1. lutetium lanthanum ruthenium silicide (LuLaRu6Si4) [P6/mmm, No. 191], under 4.5 GPa pressure: DFT-r2SCAN volume per atom 15.8 Å3/atom
2. AgYTe2 [P-4m2], at 1 GPa: DFT-PBE volume per atom 36.6 Å3/atom
3. intermetallic In3AuSn [Cm, No. 8]: PET-OMat-S (machine-learned potential) (remark: doubtful) volume per atom 26.4 Å3/atom
4. intermetallic Li2Gd2FeGa8 [I4/mmm, No. 139]: PBE+U volume per atom 18.1 Å3/atom
5. Hf3TiN4 [Pm-3m], +1% uniaxial strain along [111]: DFT-PBE volume per atom 11.4 Å3/atom
6. AuBe5-type HfNi5, uniaxial strain ε = -3% along [110]: SevenNet-0 (machine-learned potential) volume per atom 12.2 Å3/atom
7. In2SeS [P3m1]: PBE+D3(BJ) volume per atom 27.7 Å3/atom
8. manganese cobalt nickel antimonide (Mn2CoNiSb2) [R3m, No. 160], -0.8% equibiaxial strain in (11-20): DFT-PBE volume per atom 16.6 Å3/atom